DFT results

| Compound | Case | Method | Remark | Result |
|---|---|---|---|---|
| reaction NiCpN* → Ni(Cp)* + N* on Al-terminated NiAl(100) | - | harmonic transition-state theory on optB88-vdW//rev-vdW-DF2 | the same calculation in rev-vdW-DF2 missed its lab check on barriers | log10 of the forward rate constant in s⁻¹ at 200 °C 8.0; log10 of the forward rate constant in s⁻¹ at 300 °C 8.9; log10 of the forward rate constant in s⁻¹ at 400 °C 9.5; log10 of the backward rate constant in site⁻¹ s⁻¹ at 300 °C and unit coverages -1.9 |
| SiHCl<sub>3</sub> on EtCp-precovered (1.9 nm⁻²) Ni/Si-terminated NiSi(111) | 1.54 nm² of surface per periodic cell | RPBE//rev-vdW-DF2 | the same calculation in rev-vdW-DF2 missed its lab check on clean surfaces | adsorption energy (negative values indicate binding) 0.31 eV |
| vitreous Na<sub>2</sub>Si<sub>2</sub>O<sub>5</sub> | reaction Si-O + HF → Si-F + H-O of one molecule with one Si-O bond, local environment of one typical 1.67 Å bond before the molecule approaches: 4 O around the attacked Si, 2 Si around the departing O, with a 128° bond angle at the latter | r2SCAN+rVV10 | a learned potential made the glass | Bader charge on Si at the site of attack 3.23 e; q<sub>Bader</sub>(leaving O) -1.66 e |
| Si<sub>3</sub>H<sub>8</sub>* → SiH<sub>3</sub>SiHSiH<sub>3</sub>* + H* on F-precovered, Si-terminated tetragonal MoSi<sub>2</sub>(112) (14.5 F/nm²) | 1.24 nm² of surface per periodic cell | harmonic transition-state theory on r2SCAN+rVV10//rev-vdW-DF2 | the same calculation in rev-vdW-DF2 missed its lab check on clean surfaces' barriers; the layer has a lower arrangement that the search missed; the surface itself rearranges; counts from the reactant's rearranged layer; may include a further rebuilding of the surface | log10 of the reactive uptake coefficient at 300 °C, excluding site blocking by the layer -10.9 |